Computed values

r²SCAN gives CaYbH2Cl2 (P4mm) a specific isochoric heat capacity cv at T = 298 K of 0.370 J g⁻¹ K⁻¹.

r²SCAN gives cubic OsBa₂H₆ (Fm3̄m) a mean force-constant self-term for Ba of 77 N/m, a mean force-constant self-term for Os of 436 N/m and a mean force-constant self-term for H of 78 N/m.

r²SCAN predicts that the inner-shell 2p electrons of Fe atoms in tetragonal Al₂FeMn (P4/mmm) (reference: LaFePO, in space group 129) has a binding energy below the Fermi energy of 707.11 eV, a XPS binding energy shift of 0.31 eV, an initial-state component of the XPS chemical shift of 0.19 eV and a screening contribution to the core-level shift of 0.12 eV.

r²SCAN predicts that wurtz-stannite CdAg₂SiS₄ (remark: signs depend on the cell's orientation) has an e15 coefficient of -0.19 C m⁻², an e24 coefficient of -0.23 C m⁻², an e31 coefficient of -0.17 C m⁻², an e32 coefficient of -0.25 C m⁻² and an e33 coefficient of 0.47 C m⁻².

r²SCAN gives tetragonal HgCu₂O₄ (I4₁/a) (calculated at 600 K) an intragrain lattice thermal conductivity along a for a grain size of 100 nm of 2.0 W/m·K, a lattice contribution to the thermal conductivity along b within one grain of size 100 nm of 2.0 W/m·K and an intragrain lattice thermal conductivity along c for a grain size of 100 nm of 2.9 W/m·K.

HSE06 + SOC predicts that n-type conduction in rhombohedral AlBiO₃ (R3m) has a maximum PF/τ at 300 K of 7.5 ×10¹⁰ W/(m K² s), a maximum PF/τ at 600 K of 20 ×10¹⁰ W/(m K² s) and a maximum PF/τ at 900 K of 36 ×10¹⁰ W/(m K² s).

r²SCAN predicts that B-Ta₂O₅ (C2/c) (calculated at 300 K) has a lattice contribution to the thermal conductivity parallel to a of 7.0 W/m·K, a b-direction phonon thermal conductivity kph of 9.8 W/m·K and a κ_lat (c axis) of 11 W/m·K. As measured, Ta2O5 (phase not stated) has a thermal conductivity of 0.12 W/(m K) (cross-plane, 0.5-2.0 um sputtered film on silicon).

r²SCAN gives tetragonal AgCNH₂S₂ (I4̄2d) an elastic modulus c11 of 59.2 GPa, an elastic modulus c12 of 27.0 GPa, an elastic modulus c13 of 27.9 GPa, an elastic modulus c33 of 35.7 GPa, an elastic modulus c44 of 17.9 GPa and an elastic modulus c66 of 23.5 GPa.